Computed values

compound  symmetry  system  theory  LDA decomposition energy (compound minus competing-phase mixture) [meV/atom]
CuZr2Sb3  P-4m2  compare: mixture  LDA against the same mixture relaxed again  72
MgGeAs2  I-42d  compare: mixture  LDA against the same mixture relaxed again  33
Ni4Sb3Te5  R3  compare: mixture  LDA against the same mixture relaxed again  25
K2Ni12As7  P-6  compare: mixture  LDA against the same mixture  64
TiHf2O6  P42/mnm  compare: mixture  LDA against the same mixture relaxed again  73
Na3BP2  P21/c  compare: mixture  LDA against the same mixture relaxed again  103
Nb2MgO6  Pbcn  compare: mixture  LDA against the same mixture relaxed again  -51
antiperovskite AuCa3N  -  compare: mixture  LDA against the same mixture relaxed again  29
CoSrGe3  I4mm  compare: mixture  LDA against the same mixture relaxed again  -41